[r²SCAN + SOC] C9H10Cl2N2 in P-1, no. 2: spin splitting of the valence band = 0.00 meV, VB spin-splitting coefficient α = 0.00 eV Å, conduction-band spin splitting Δc = 0.00 meV, spin-splitting parameter α of the conduction band = 0.00 eV Å